Simulation summary

[r2SCAN+rVV10] C₁₁H₁₃Cl₂N₃O₈ [P2₁, monoclinic]: distance to the next valence band = 0.00 eV